Computed values

## non-crystalline InGaZnO4, In atom (neighbours O at 2.15, 2.15, 2.19, 2.19, 2.23 and 2.24 Å; nearest metal Ga at 2.96 Å; 4.83 Å from the defect) at an O vacancy (charge +1; the missing O was bonded to 1 In, 1 Ga and 1 Zn; nearest metals Ga at 1.7 Å, Zn at 2.1 Å, In at 2.2 Å, Zn at 2.8 Å and Zn at 3.0 Å)
DFT-r2SCAN results
remark: not checked against measurements; a learned potential made the glass; this method's Ga and In couplings were 30 to 70% too small in two measured radicals; the isotropic part lacks core polarization; this form is never the stable one in HSE06
isotropic hyperfine constant A_iso of ¹¹⁵In: 38.6 MHz
smallest-magnitude principal value of the ¹¹⁵In hyperfine tensor: 37.2 MHz
intermediate-magnitude principal value of the ¹¹⁵In hyperfine tensor: 37.4 MHz
largest-magnitude eigenvalue of the In-115 hyperfine matrix: 41.1 MHz